Simulation summary

ordered Zr0.5Ti0.5Nb (space group Fm-3m) by r²SCAN => density 7.15 g/cm³, cohesive energy 5.66 eV/atom, states at Fermi level 1.572 per eV per atom
Li5GeSi (space group R3m) by PBEsol => logarithmic mean energy of the phonons that couple 22.2 meV, product of λ and the phonons' mean square energy 225 meV²